## α-cristobalite SiO2(101) with 4.9 single silanols per nm², reaction O-H* + VO(OiPr)3 → O-V(OH)(OiPr)3* (addition across a double bond), 1.63 nm² cell
r2SCAN+rVV10 results
r(H-O), bond formed, in the product geometry: 0.97 Å
r(V-O), bond formed, in the product geometry: 1.93 Å